{"compound": "the gas-phase dissociative electron attachment e⁻ + ZrCpMe2 → ZrCpMe + CH3⁻", "method": "r²SCAN-D4//ωB97X-D3(BJ)", "remark": "not checked against measurements", "thermochemical onset at 0 K [eV]": 2.90}
{"compound": "gas-phase dissociative ionization e⁻ + InH2(NHMe) → InH(NHMe) + H⁺ + 2 e⁻", "method": "PBE0-D3(BJ)//ωB97X-D3(BJ)", "remark": "not checked against measurements", "thermochemical onset at 0 K [eV]": 16.57}
{"compound": "dissociation of an isolated BCl2Br molecule into BCl2 and Br⁻ upon capture of a free electron", "method": "r²SCAN-D4//ωB97X-D3(BJ)", "remark": "not checked against measurements", "thermochemical onset at 0 K [eV]": 0.84}
{"compound": "gas-phase dissociative electron attachment e⁻ + AlMeBr → AlBr⁻ + CH3", "method": "PBE0-D3(BJ)//ωB97X-D3(BJ)", "remark": "not checked against measurements", "thermochemical onset at 0 K [eV]": 1.18}
{"compound": "gas-phase ion-pair formation e⁻ + SiMe2Cl2 → SiMe2Cl⁺ + Cl⁻ + e⁻", "method": "CCSD(T)//ωB97X-D3(BJ)", "remark": "not checked against measurements", "thermochemical onset at 0 K [eV]": 8.14}
{"compound": "the gas-phase dissociative ionization e⁻ + ZnEt(iPr) → Zn(iPr) + C2H5⁺ + 2 e⁻", "method": "r²SCAN-D4//ωB97X-D3(BJ)", "remark": "not checked against measurements", "thermochemical onset at 0 K [eV]": 10.76}
{"compound": "the gas-phase dissociative electron attachment e⁻ + Mg(NEtMe)(OH) → Mg(OH) + NEtMe⁻", "method": "ωB97M-V//ωB97X-D3(BJ)", "remark": "not checked against measurements", "thermochemical onset at 0 K [eV]": 2.39}
{"compound": "the gas-phase dissociative ionization e⁻ + W(CO)5(CNMe) → W(CO)5⁺ + CNMe + 2 e⁻", "system": "CNMe: methyl isocyanide", "method": "B2GP-PLYP-D3(BJ)//ωB97X-D3(BJ)", "remark": "not checked against measurements", "thermochemical onset at 0 K [eV]": 10.72}
{"compound": "gas-phase dissociative electron attachment e⁻ + B(SiMe3)Cl2 → B(SiMe3)Cl⁻ + Cl", "method": "ωB97M-V//ωB97X-D3(BJ)", "remark": "not checked against measurements; a ground state's spin is unsure", "thermochemical onset at 0 K [eV]": 4.53}
{"compound": "gas-phase dissociative ionization e⁻ + BH2Ph → BHPh + H⁺ + 2 e⁻", "method": "B2GP-PLYP-D3(BJ)//ωB97X-D3(BJ)", "remark": "not checked against measurements", "thermochemical onset at 0 K [eV]": 18.01}
{"compound": "the gas-phase dissociative ionization e⁻ + SeHI → SeI⁺ + H + 2 e⁻", "method": "B2GP-PLYP-D3(BJ)//ωB97X-D3(BJ)", "remark": "not checked against measurements", "thermochemical onset at 0 K [eV]": 11.55}
{"compound": "gas-phase dissociative ionization e⁻ + GeH(NMe2) → Ge(NMe2) + H⁺ + 2 e⁻", "method": "r²SCAN-D4//ωB97X-D3(BJ)", "remark": "not checked against measurements", "thermochemical onset at 0 K [eV]": 16.47}
{"compound": "the gas-phase dissociative electron attachment e⁻ + MnI(CO)3 → Mn(CO)3 + I⁻", "method": "B2GP-PLYP-D3(BJ)//ωB97X-D3(BJ)", "remark": "not checked against measurements; the double hybrid and the other functionals disagree; a ground state's spin is unsure; spin-contaminated", "thermochemical onset at 0 K [eV]": 0.83}
{"compound": "the gas-phase dissociative electron attachment e⁻ + PO2Br → POBr⁻ + O", "method": "r²SCAN-D4//ωB97X-D3(BJ)", "remark": "not checked against measurements", "thermochemical onset at 0 K [eV]": 3.40}
{"compound": "the gas-phase ion-pair formation e⁻ + AlH(NMe3) → Al(NMe3)⁺ + H⁻ + e⁻", "method": "CCSD(T)//ωB97X-D3(BJ)", "remark": "not checked against measurements", "thermochemical onset at 0 K [eV]": 7.06}
{"compound": "V–Cl bond cleavage on electron attachment to gas-phase VCl giving Cl⁻ and neutral V", "method": "PBE0-D3(BJ)//ωB97X-D3(BJ)", "remark": "not checked against measurements; a ground state's spin is unsure", "thermochemical onset at 0 K [eV]": 1.16}
{"compound": "the gas-phase ion-pair formation e⁻ + InEt2 → InEt⁺ + C2H5⁻ + e⁻", "method": "r²SCAN-D4//ωB97X-D3(BJ)", "remark": "not checked against measurements", "thermochemical onset at 0 K [eV]": 8.11}
{"compound": "gas-phase electron-impact dissociative ionization CHClBrI + e⁻ → I⁺ + CHClBr + 2e⁻", "method": "B2GP-PLYP-D3(BJ)//ωB97X-D3(BJ)", "remark": "this method's mean absolute error is over its lab check's limit", "thermochemical onset at 0 K [eV]": 12.15}
{"compound": "the gas-phase dissociative electron attachment e⁻ + AsOF3 → AsOF2⁻ + F", "method": "r²SCAN-D4//ωB97X-D3(BJ)", "remark": "not checked against measurements", "thermochemical onset at 0 K [eV]": 0.34}
{"compound": "gas-phase electron-impact dissociative ionization e + ZrCl2I → ZrClI⁺ + Cl + 2e", "method": "CCSD(T)//ωB97X-D3(BJ)", "remark": "not checked against measurements", "thermochemical onset at 0 K [eV]": 12.36}
{"compound": "gas-phase electron-impact dissociative ionization e + ReOF2 → ReF2⁺ + O + 2e", "method": "B2GP-PLYP-D3(BJ)//ωB97X-D3(BJ)", "remark": "not checked against measurements", "thermochemical onset at 0 K [eV]": 16.15}
{"compound": "gas-phase dissociative ionization e⁻ + PbMe → Pb + CH3⁺ + 2 e⁻", "method": "B2GP-PLYP-D3(BJ)//ωB97X-D3(BJ)", "remark": "not checked against measurements; an atom's spin-orbit lowering may be too small", "thermochemical onset at 0 K [eV]": 11.36}
{"compound": "the gas-phase ion-pair formation e⁻ + CH3CHFCH3 → CH3CHFCH2⁺ (rearranged) + H⁻ + e⁻", "system": "parent molecule: 2-fluoropropane", "method": "CCSD(T)//ωB97X-D3(BJ)", "remark": "not checked against measurements", "thermochemical onset at 0 K [eV]": 10.58}
{"compound": "EI fragmentation RuH(CO) + e⁻ → [CO]⁺ + RuH + 2e⁻ (gas phase)", "method": "r²SCAN-D4//ωB97X-D3(BJ)", "remark": "not checked against measurements", "thermochemical onset at 0 K [eV]": 16.39}